Simulation summary

- tetragonal Tl2WBr6 (I4/m), (101) surface, 11.7 Å thick film: PBEsol surface energy 0.07 J/m^2
- tetragonal Mn2Zr2CGe2 (I4/mmm), (100) surface, 3.8 Å thick film: r2SCAN mean nearest-neighbour (NN) spacing 2.297 Å, vertical distance between the film's topmost and bottommost nuclei 2.850 Å, min. internuclear distance 2.000 Å
- monoclinic GdGa3O6 (C2/m): SevenNet-0 (machine-learned potential) Debye temperature derived from elastic moduli 423.2 K
- hexagonal Zr3Ti3Ge2P (P-62m), neutral Ti vacancy, simulation box of 27 atoms: r2SCAN average outward displacement of the defect's nearest neighbors -0.018 Å, maximum displacement of a host atom from its unrelaxed position 0.092 Å